(001) face of bare monoclinic HfO$_{2}$, ordered monolayer of the thiol C12H23F3S (R-SH → RS* + H*, R = 12,12,12-trifluorododecyl, H* on a surface anion), 3.79 molecules per square nanometre, with 1 in the computational cell by rev-vdW-DF2 → number of gauche bonds in the tails 0 per cell, mean number of bonds to the surface 2 per molecule, mean bond length from the molecule's S to the surface's Hf 2.70 Å
gaseous WF6⁺, doublet, cation of: tungsten hexafluoride by ωB97X-D3(BJ) → Hirshfeld charge on the W atom 1.17 e, least positive Hirshfeld charge on one F atom -0.08 e, most positive Hirshfeld charge on one F atom 0.19 e, Hirshfeld spin population on the W atom 0.01, lowest Hirshfeld spin population on one F atom 0.00, highest Hirshfeld spin population on one F atom 0.98
bare ruthenium(0001), reaction Ti(NMe2)4 → Ti(NMe2)3* + NMe2* (Ti(NMe2)4 = tetrakis(dimethylamido)titanium) at a full inhibitor layer of bis(dimethylamino)dimethylsilane (bound by SiMe2(NMe2)2 → SiC6H17N2* + ½ H2; 1.9 per nm²), less one molecule per cell,, lateral cell area: 1.57 nm² by optB88-vdW//r²SCAN+rVV10 (remark: not checked against measurements; the inhibitors move aside, over an unknown barrier) → reaction energy (from the separated reactants to the adsorbed products) -1.43 eV
low-density amorphous InGaZnO$_{4}$ (5.24 g/cm³), O atom (bonded to 1 In, 1 Ga and 1 Zn; 3.84 Å from the defect) at an O vacancy (charge 0; the missing O was bonded to 2 In and 1 Ga; nearest metals In at 1.7 Å, In at 1.8 Å, Ga at 2.2 Å, Ga at 2.9 Å and In at 3.4 Å) by HSE06 on r²SCAN geometries (remark: such values missed their lab check; a learned potential made the glass) → quadrupole coupling C_Q of ¹⁷O 5.99 MHz
clean TiN(100) surface, reaction [C4H11O3Si]* + Ru(tmm)(CO)3 → [C4H11O3Si]Ru(tmm)(CO)2* + CO (Ru(tmm)(CO)3 = tricarbonyl(trimethylenemethane)ruthenium) at a full inhibitor layer of butyltrihydroxysilane (bound by Si(nBu)(OH)3 → SiC4H11O3* + ½ H2; 5.6 per nm²), less one molecule per cell,, lateral cell area: 1.78 nm² by optB88-vdW//r²SCAN+rVV10 (remark: not checked against measurements; from a constrained structure, not a true saddle) → transition-state energy (relative to the separated reactants) 3.40 eV, activation barrier (from the adsorbed state) 4.25 eV
three-layer MoS$_{2}$/WS$_{2}$/MoS$_{2}$ vdW heterostack with stacking order AbA-BcB-AbA, stacking written from the bottom layer up, anion sites capitalized, lattice mismatch fully accommodated by strain by r²SCAN+rVV10 (remark: not checked against measurements) → valence band maximum relative to the vacuum above (at Γ) -5.444 eV, share of the valence band maximum on layer 1 from the bottom 17 %, share of the valence band maximum on layer 2 from the bottom 66 %, share of the valence band maximum on layer 3 from the bottom 17 %, conduction band minimum relative to the vacuum above (at K) -4.387 eV, share of the conduction band minimum on layer 1 from the bottom 50 %
amorphous SiO2 with 4.1 OH per nm², reaction O-[C6H15Si]* + HfCl4 → O-HfCl3* + [C6H15Si]Cl at a full inhibitor layer of butyl(dimethylamino)dimethylsilane (bound by SiMe2(nBu)(NMe2) + H* → SiC6H15* + C2H7N; 2.1 per nm²), less one molecule per cell,, 1.45 nm² cell, gas at 10 Pa by transition-state theory on r²SCAN+rVV10 (remark: not checked against measurements; one patch of a glass that a learned potential made; the slab has a lower form; with estimated vibrations) → log10 of the prefactor of the reaction from the adsorbed state in s⁻¹ (250 °C) 13.1, log10 of the rate constant of the reaction from the adsorbed state in s⁻¹ (250 °C) -2.2
gaseous GeS2⁺, doublet, cation of: germanium disulfide by ωB97X-D3(BJ) → shortest Ge-S distance (center to ligand) 1.960 Å, longest Ge-S distance (center to ligand) 2.063 Å, S-Ge-S angle 180 degrees
one Ag atom on free-standing monolayer 1H-MoS2 with two neighbouring empty S columns, where it lands, in a periodic sheet of 77 atoms by r²SCAN+rVV10 → highest filled level relative to the vacuum (on the atom's side) -5.45 eV, lowest empty level relative to the vacuum (on the atom's side) -4.92 eV
bare W(100) slab, one impact of a neutral 8 eV He atom, 0° off-normal, 0 K slab, initial line of flight 0.77 Å from W in the top layer and 1.23 Å from W at z = 1.5 Å, depth z positive into the slab from the outermost host atom by r²SCAN molecular dynamics (remark: one trajectory, not a mean) → kinetic energy of the projectile (at 0.7 fs) 7.97 eV, kinetic energy of the projectile (at 4 fs) 7.88 eV, kinetic energy of the projectile (at 7.3 fs) 7.68 eV, kinetic energy of the projectile (at 10.8 fs) 6.78 eV, kinetic energy of the projectile (at 14.6 fs) 1.97 eV, kinetic energy of the projectile (at 16 fs) 3.40 eV
gas-phase dissociation 4-MeC6H4NH2⁺ → C7H8N⁺ (SMILES Cc1ccc([NH])cc1) + H, parent molecule: 4-methylaniline by ωB97M-V//ωB97X-D3(BJ) (remark: not checked against measurements) → dissociation energy at 0 K 4.09 eV
cyclo[CH(SiI)CHCHCHCH](ads) → cyclo[CH(Si)CHCHCHCH](ads) + I(ads) over Si-terminated TaSi$_{2}$ (10$\bar{1}$2) by optB88-vdW//rev-vdW-DF2 (remark: the same calculation in rev-vdW-DF2 missed its lab check; the barrier may be too low, as DFT didn't follow the whole path) → activation barrier from the adsorbed reactant 0.12 eV
monoclinic zirconium(IV) oxide (P2$_{1}$/c, monoclinic), substitutional Fe on the Zr site, charge -1, spin 5/2, about C1 symmetry, nucleus: O with 3 Zr at 2.13 to 2.24 Å and 1 Fe at 2.17 Å, 2.17 Å from the atom with the most spin by r²SCAN on HSE06 geometries → quadrupole coupling eQVzz/h of ¹⁷O -1.10 MHz, net spin on the atom (in its Voronoi cell) 0.087 electrons
gas-phase dissociation ZnCl(iPr-amd) → ZnCl + iPr-amd, iPr-amd: N,N'-diisopropylacetamidinato by PBE0-D3(BJ)//ωB97X-D3(BJ) (remark: not checked against measurements) → bond dissociation energy at 0 K 3.68 eV
interstitial hydrogen in amorphous indium gallium zinc oxide (In:Ga:Zn = 2:1:2), averaged across sites, E$_{F}$ at the CBM, relative to half the H$_{2}$ energy by HSE06 (relaxed in HSE06) (remark: a learned potential made the glass; not checked against measurements; some of its traps are shallow in r2SCAN, and may ionise in a larger cell) → formation energy (charge -1) 0.59 eV
bilayer of H-WSTe (Te-W-S from the bottom) on MoSe2 midway between AbA BaB and AbA CbC stacking, stacking written from the bottom layer up, anion sites capitalized, lattice mismatch fully accommodated by strain by HSE06-D3(BJ) on r²SCAN+rVV10 geometries (remark: not checked against measurements) → electrostatic potential step (vacuum above minus below) -1403.2 mV
reaction WF$_{3}$Cl$_{2}$(g) → WF$_{2}$Cl$_{2}$(g) + F(g) by B2GP-PLYP-D3(BJ)//ωB97X-D3(BJ) (remark: not checked against measurements) → bond dissociation energy at 0 K 4.84 eV
the gas-phase dissociation Si(iBu)F3 → Si(iBu)F2 + F by ωB97M-V//ωB97X-D3(BJ) (remark: not checked against measurements) → bond dissociation energy at 0 K 7.07 eV
elemental rhodium (Fm$\bar{3}$m, cubic), Co_Rh at the (111) intrinsic stacking fault by r2SCAN (remark: not checked against measurements; this method probably overstates the magnetism) → segregation energy (on the site nearest the fault plane, negative if bound) -0.124 eV
gaseous Co(O)H⁻, quartet, anion of: hydridooxocobalt by ωB97X-D3(BJ) → zero-point energy 0.185 eV
hydrolytic cleavage of the aluminum–antimony bond of the AlSb model compound Al(OH)$_{2}$(H$_{2}$O)-SbH$_{2}$ by H$_{3}$O⁺ in aqueous acid, with 3 extra water molecules treated explicitly, 1 mol L⁻¹ etchant, via hydrolysis by r²SCAN-D4/SMD//B3LYP-D4 (remark: this method missed its lab check; includes the metal's uptake of water; the metal may hold too few waters) → Gibbs energy of the reactant complex relative to the separated reactants (25 °C) -17.8 kJ/mol, Gibbs energy of the first transition state relative to the separated reactants (Al-Sb breaks, 25 °C) 19.4 kJ/mol, Gibbs energy of the intermediate relative to the separated reactants (with the bond broken and no new group other than water on the metal, 25 °C) -5.2 kJ/mol, Gibbs energy of the product complex relative to the separated reactants (25 °C) -82.7 kJ/mol
cubic zinc-blende Ga$_{0.75}$Sc$_{0.25}$N with 16.7% of the cations substituted by Y, fully relaxed, single Ga$_{28}$Sc$_{12}$Y$_{8}$N$_{48}$ SQS by LDA (remark: not checked against measurements) → lattice constant a 4.661 Å
otherwise H-covered Si(110), band of the Si-H stretch of SiH bonded to Ge and two Si (one mode per cell) at the reacting site before the step GeH3* → GeH* + H2(g) (at two bonded surface atoms (Ge-GeH3 and Ge-H)), 1.3 nm² cell by r²SCAN+rVV10 (remark: not checked against measurements; this method's intensities are noisy on Si and Ge, and weak ones by twofold or more) → infrared intensity (per cell, field normal to the surface) 8.6 km/mol
reaction 3 MoO2Cl2(g) + 4 H2(g) → Mo(s) + 2 MoOCl3(g) + 4 H2O(g) by rev-vdW-DF2 (remark: this method missed its lab check, putting depositions too far uphill) → electronic reaction energy 0.67 eV, reaction free energy with each gas at 1 bar (200 °C) 1.46 eV, reaction free energy with each gas at 1 bar (300 °C) 1.48 eV, reaction free energy with each gas at 1 bar (400 °C) 1.50 eV